r2SCAN meta-GGA predicts that K-for-Ti substitution in amorphous Ti₄₂C₁₇N₄₁ (averaged over sites) (remark: not checked against measurements; a learned potential made the glass; some hops differ from the host atom's; only 1 site gave a value; sites were chosen for an easy hop of the host's atom) has a binding energy to a neighbouring Ti vacancy (positive if they attract) of 0.98 eV. r2SCAN meta-GGA predicts that In-for-Ti substitution in amorphous TiSi (averaged over sites) (remark: not checked against measurements; a learned potential made the glass; some hops differ from the host atom's; sites were chosen for an easy hop of the host's atom) has a binding energy to a neighbouring Ti vacancy (positive if they attract) of 0.21 eV. RPBE on r²SCAN geometries predicts that Ta-for-Ti substitution in amorphous TiB₂ (averaged over sites) (remark: not checked against measurements; a learned potential made the glass; sites were chosen for an easy hop of the host's atom) has a binding energy to a neighbouring Ti vacancy (positive if they attract) of 0.06 eV, a barrier to hop into a neighbouring Ti vacancy of 2.21 eV and an activation energy of the vacancy hop relative to Ti's own (barrier difference less binding) of 0.49 eV. RPBE on r²SCAN geometries predicts that Hf-for-Ti substitution in amorphous Ti₄₂Si₈N₅₀ (averaged over sites) (remark: not checked against measurements; a learned potential made the glass; sites were chosen for an easy hop of the host's atom) has a binding energy to a neighbouring Ti vacancy (positive if they attract) of 0.07 eV, a barrier to hop into a neighbouring Ti vacancy of 0.85 eV and an activation energy of the vacancy hop relative to Ti's own (barrier difference less binding) of -0.27 eV.